DFT results

- Mn-doped Σ9 (114)[1-10] symmetric tilt grain boundary in fcc Cu, substituting for Cu, 3.69 solute atoms per nm²: r2SCAN + Landauer transport (remark: this method missed its lab check on pure metals' clean boundaries; a lower structure may exist; what a magnetic solute adds depends strongly on the functional; may not be converged) spin-up resistance-area product 0.255 fΩ m², specific resistance for spin-down electrons 0.593 fΩ m²
- orthorhombic HfO2 (No. 29), Al-on-Hf substitution, in its lowest form at each charge: r²SCAN (remark: not checked against measurements) relaxation volume (charge state -1, electron reservoir at the VBM) -2.1 Å^3, relaxation volume at charge -1, Fermi level at the bottom of the conduction band -3.9 Å^3, dE_f/dε_∥ ((001) biaxial strain, tension positive, charge state -1, EF = E_VBM) 43 meV/%, strain derivative of the defect formation energy under uniaxial tension along [100], charge state -1, Fermi level at the VBM -2 meV/%
- orthorhombic Ge4La3Pd4 (No. 71), r2SCAN structure, axes a < b < c: r²SCAN average Fermi velocity 4.21 ×10⁵ m/s
- 4-layer MoSe2 slab with the stacking sequence AbA BcB AbA BcB, sites lettered from the bottom, anions in capitals, doped by two symmetric gates, carriers at 300 K, atoms held fixed: LDA (remark: not checked against measurements) layer-resolved carrier fraction (layer 1 from the bottom, ne = 0.3×10¹³ cm⁻²) 0.16, layer-resolved carrier fraction (layer 2 from the bottom, ne = 0.3×10¹³ cm⁻²) 0.30, layer-resolved carrier fraction (layer 3 from the bottom, ne = 0.3×10¹³ cm⁻²) 0.39, layer-resolved carrier fraction (layer 4 from the bottom, ne = 0.3×10¹³ cm⁻²) 0.14, layer-resolved carrier fraction (layer 1 from the bottom, ne = 1×10¹³ cm⁻²) 0.18, layer-resolved carrier fraction (layer 2 from the bottom, ne = 1×10¹³ cm⁻²) 0.29
- amorphous SiO2 with 4.1 OH/nm², band of the rock of CH3 bonded to Si (mixed with the motion of the slab's own bonds; antisymmetric Si-C stretch of CH3 bonded to Si; the 3rd highest in wavenumber of 3 such; one mode per cell) at the reacting site after the step O-H* + O-SiMe2(NMe2)* → (O)2SiMe2* + HNMe2 (earlier: SiMe2(NMe2)2 binds at O-H and loses NMe2 as HNMe2), 1.5 nm² cell: PBEsol (remark: such values missed their lab check in r2SCAN+rVV10; one small patch, and a learned potential made the glass; the product may have lower forms; less sure, as it couples to atoms that were held) harmonic wavenumber 666 cm^-1
- the aqueous equilibrium [Fe(C2H3N3)(H2O)5]²⁺ ⇌ [Fe(C2H2N3)(H2O)5]⁺ + H⁺, ligand, in any protonation state: 1,2,4-triazole: r2SCAN-D4/SMD//B3LYP-D4 with no outer waters and a literature proton hydration energy (remark: the same calculation in ωB97M-V/SMD missed its lab check; the method's mean absolute error on like measurements is 4.0 log units) pKa (25 °C) 7.6
- the reaction Ir(cyclo[C(CHCH3)CHCHCHCH])* → Ir* + cyclo[C(CHCH3)CHCHCHCH]* on Ir(111): r2SCAN+rVV10//rev-vdW-DF2 (remark: the same calculation in rev-vdW-DF2 missed its lab check) reaction barrier measured from the adsorbed reactant 1.29 eV
- gas-phase reaction Ti(OtBu)4 → Ti(OH)(OtBu)3 + Me2C=CH2: ωB97M-V//PBE0-D3(BJ) (remark: not checked against measurements) ΔH_298K for the reaction 76.8 kJ mol⁻¹, G(products) − G(reactants) at 298 K and 1 bar 19 kJ mol⁻¹, G(products) − G(reactants) at 500 K and 1 bar -23 kJ mol⁻¹, G(products) − G(reactants) at 700 K and 1 bar -66 kJ mol⁻¹
- a free-standing (110) film of 8 cation layers cut from monoclinic (P21/c) Hf0.5Zr0.5O2, Hf and Zr in alternate planes, 2×1 cell, bare: r2SCAN+rVV10 (remark: not checked against measurements) mean cation q_Bader (cation layer 7 from the higher-E_vac face) 2.64 e, mean cation q_Bader (cation layer 8 from the higher-E_vac face) 2.58 e
- a-Si3N4 with 4.3 NH2/nm² and 4.3 NH/nm², etch step (*N)3SiF + HF(g) → (*N)2SiF2 + *NH (HF breaking the Si-N back bond), at the Si that starts bonded to F at 1.60, N at 1.73, N at 1.76 and N at 1.78 Å, whose 1.78 Å bond breaks, 1.16 nm² cell: RPBE//r2SCAN+rVV10 (remark: not checked against measurements; one patch of a glass that a learned potential made; one site of one small amorphous model; the surface is metastable, as it has a lower form) pre-reaction adsorption energy (negative = favorable) -0.43 eV
- amorphous In-Ga-Zn-O (In:Ga:Zn = 1:2:1), O atom (bonded to 1 In and 2 Zn; 2.71 Å from the defect) at an O vacancy holding two H (charge +2; as one H on metal and a hydroxyl; the missing O was bonded to 1 Ga and 3 Zn; nearest metals Zn at 1.8 Å, Zn at 1.9 Å, Zn at 2.1 Å, Ga at 2.4 Å and In at 3.4 Å): r²SCAN (remark: not checked against measurements; a learned potential made the glass; without the cell's charged background, about 0.2 eV higher per unit of positive charge; with the core hole its sign may differ) initial-state O 1s core-level binding energy shift relative to the O average in the defect-free film -0.53 eV, initial-state ΔBE(O 1s) vs. the same atom without the defect 0.20 eV
- RhAl(110) slab with Al/Rh termination carrying adsorbed Al(N(CH3)2)Cl2: RPBE//rev-vdW-DF2 (remark: the same calculation in rev-vdW-DF2 missed its lab check on binding energies) adsorption Gibbs free energy ΔG_ads(T, p) at T = 200 °C and p = 10 Pa, harmonic approximation 0.42 eV, adsorption Gibbs free energy ΔG_ads(T, p) at T = 300 °C and p = 10 Pa, harmonic approximation 0.71 eV, adsorption Gibbs free energy ΔG_ads(T, p) at T = 400 °C and p = 10 Pa, harmonic approximation 0.99 eV
- elementary step SiF3N(CH3)2* → N(CH3)2* + SiF3* over the Si termination of hexagonal MoSi2(10-11): r2SCAN+rVV10//rev-vdW-DF2 (remark: not checked against measurements) reaction energy relative to isolated adsorbed species, without coadsorbate interactions -0.61 eV
- polar Pca2₁ Hf0.5Zr0.5O2 containing Gd on 6.25% of cation sites together with compensating O-site vacancies on 1.56% of O sites, (001) film at +3% biaxial strain, one quasi-random Hf15Zr15Gd2O63 cell, lowest unconstrained path found for polarization reversal in 32 formula units: PBEsol (remark: not checked against measurements; the path passes a structure below both polar states; its saddle is one of uniform reversal) polarisation switching barrier 18.1 meV per formula unit
- Si-I, Fe at an interstitial site: r2SCAN with HSE06 band edges (remark: a lower state may be missing; less sure for a partly filled d or f shell) (0/+) CTL above the VBM 0.41 eV, (0/+) CTL below the CBM 0.73 eV [measured: Si (Fd-3m): defect level above the valence band = 0.38 eV (for Fe, donor, interstitial), defect level below the conduction band = 0.78873 eV (single crystal, for Fe, donor, neutral interstitial Fe, 0/+, lowest of three series (Fe+ core in ground level), transmission and photothermal ionization)]
- N dopant at the O site of amorphous Ga-Zn-O with cation ratio Ga:Zn = 1:2, at an O site originally bonded to Ga at 1.82 Å, Zn at 1.92 Å, Zn at 1.99 Å, Fermi level at the conduction band minimum, against ½N2 and ½O2: HSE06 (remark: a learned potential made the glass; not checked against measurements, and a related check on crystals missed; one site in one model) E^f (q = +1) 6.33 eV, E^f (q = -1) 3.63 eV
- B1 MgO, Fe-on-Mg substitution, in its lowest form at each charge: HSE06 (remark: not checked against measurements) relaxation volume (charge state -1, electron reservoir at the VBM) 5.0 Å^3, relaxation volume at charge -1, Fermi level at the bottom of the conduction band -5.4 Å^3
- gas-phase dissociation MoCpH(CO) → MoCp(CO) + H: ωB97M-V//ωB97X-D3(BJ) (remark: not checked against measurements; a ground state's spin is unsure) bond dissociation energy at 0 K 2.76 eV
- amorphous InGaZnO4 of low density (5.53 g/cm³), In atom (neighbours O at 2.06, 2.08, 2.08 and 2.09 Å; nearest metal In at 3.16 Å; 2.26 Å from the defect) at an O vacancy (charge +2; the missing O was bonded to 1 In, 1 Ga and 1 Zn; nearest metals Ga at 2.0 Å, Zn at 2.1 Å, In at 2.3 Å, Ga at 2.6 Å and Ga at 3.3 Å): r²SCAN (remark: such values missed their lab check, which had only other elements; a learned potential made the glass; includes a lasting rearrangement of the glass) QCC C_Q for In-115 305 MHz, quadrupolar asymmetry 0.30
- HCl on clean InAs(110), coverage 0.64 per nm², intact: r2SCAN+rVV10 (remark: this method missed its lab check) E_ads (negative for stable adsorption) -0.57 eV
- amorphous TiO2 with 4.1 OH/nm², (1,3-cyclohexadiene)(p-cymene)ruthenium adsorbed, 1.46 nm² cell, gas at 10 Pa: transition-state theory on optB88-vdW//r2SCAN+rVV10 (remark: not checked against measurements; one patch of a glass that a learned potential made) log10 θ_mol,eq (fractional, non-reactive) at 250 °C -0.8
- hydrogenated amorphous silicon, with 10% H (modelled as H12Si108), one HF molecule, at one cell's bottleneck, in a ring of 11 Si atoms, centred 1.46 Å from the nearest atom of the undisturbed glass, closest contact H to H 1.22 Å: transition-state theory on r2SCAN+rVV10 (remark: not checked against measurements; a learned potential made the glass; for the intact gas, which may also react with the glass; a lower path may be missing; uncertain by an order of magnitude or more; a real film may be far more permeable) base-10 logarithm of the gas permeability of that cell in mol/(m·s·Pa) at 25 °C in the dilute limit -33.4, base-10 logarithm of the gas permeability of that cell in mol/(m·s·Pa) at 200 °C in the dilute limit -26.7, base-10 logarithm of the gas permeability of that cell in mol/(m·s·Pa) at 400 °C in the dilute limit -23.3
- SiH2Cl adsorbed on the Si/Ti-terminated Ti5Si3(0001) surface: rev-vdW-DF2 (remark: the program warned about an electronic state) Bader charge on the adsorbate (net) -0.79 e, work function shift on adsorption at 1 adsorbate per 1.44 nm² 0.01 eV, upper end of the adsorbate's harmonic vibrational spectrum 1869 cm^-1
- a free-standing (001) film of 6 cation layers cut from non-polar orthorhombic (Pbcn) ZrO2, indexed on a 5.0 × 5.6 × 5.2 Å cell, with 2 H2O taken up on each face per 28 Å² cell: PBEsol on r2SCAN+rVV10 geometries (remark: not checked against measurements; the Pbcn crystal isn't quite a minimum; it may have no barrier to the lower form; only metastable) energy above the monoclinic bulk (space group P21/c), with H2O referenced to the free molecule at 0 K 70.3 meV per cation